Calculated properties

DFT (PBEsol) gives the band of the O-H stretch of OH bonded to Si (2 modes per cell) at the reacting site before the step O-H* + Hf(NEtMe)4 → O-Hf(NEtMe)3* + HNEtMe on α-cristobalite SiO₂(101) slab bearing 4.9 single silanols (≡Si-OH) per square nanometer of surface (1.6 nm² per periodic cell) (remark: not checked against measurements) an infrared intensity I_⊥ (per cell, field perpendicular to the surface plane) of 3.4 km/mol. DFT (PBEsol) predicts that the band of the O-H stretch of weakly hydrogen-bonded OH bonded to two Al (the lower in wavenumber of 2 such; one mode per cell) at the reacting site after the step O-H* + MoOCl4 → O-MoOCl3* + HCl on surface-hydroxylated α-Al₂O₃(0001) with bridge-bonded OH at an areal density of 15.3 nm⁻² (1.4 nm² per periodic cell) (remark: not checked against measurements; the product may have lower forms; rough, from few k-points) has an IR intensity per cell summed over both in-plane directions of 530 km/mol. DFT (PBEsol) gives the band of the antisymmetric N-H stretch of weakly hydrogen-bonded NH2 bonded to Si (2 modes per cell) at the reacting site after the step N-H* + Si(nPr)Cl3 → N-Si(nPr)Cl2* + HCl on (0001) surface of β-Si₃N₄ bearing 6.0 NH₂ and 6.0 NH per square nanometer (1.5 nm² per periodic cell) (remark: not checked against measurements; the product may have lower forms) an infrared intensity I_⊥ (per cell, field perpendicular to the surface plane) of 40 km/mol. rev-vdW-DF2 predicts that the band of the symmetric C-H stretch of CH3 bonded to Ge (one mode per cell) at the reacting site after the step SiH3CH3(g) → SiH3* + CH3* (at neighbouring atoms of two dimers in one row (bare Ge and bare Ge)) on otherwise H-covered Si(001)-2×1 (2.4 nm² cell) (remark: not checked against measurements; the product may have lower forms) has an infrared intensity I_⊥ (per cell, field perpendicular to the surface plane) of 2.7 km/mol. r2SCAN+rVV10 predicts that the band of the N-H stretch of weakly hydrogen-bonded NH bonded to three Al (2 modes per cell) at the reacting site before the step N-H* + HfCl4 → N-HfCl3* + HCl on AlN(10-10), with one NH2 on each top Al and one H on each top N (0.9 nm² cell) (remark: not checked against measurements) has an infrared intensity I_⊥ (per cell, field perpendicular to the surface plane) of 33 km/mol. DFT (PBEsol) gives the band of the Ge-H stretch of GeH bonded to three Ge (one mode per cell) at the reacting site after the step GeH3* → GeH* + H2(g) (at two bonded surface atoms (Ge-GeH3 and Ge-H)) on H/Ge(110) (H-capped everywhere but the reacting site) (1.4 nm² per periodic cell) (remark: not checked against measurements; the product may have lower forms) an infrared intensity I_⊥ (per cell, field perpendicular to the surface plane) of 4.7 km/mol.